PBEsol+D4 gives ordered Mg0.5Cd0.5S in P-4m2, No. 115 a max. Γ phonon freq. (computed cell) of 350.5 cm^-1 and an energy of mixing ΔE_mix (reference states: MgS and CdS, both in space group F-43m) of 0.722 meV/atom.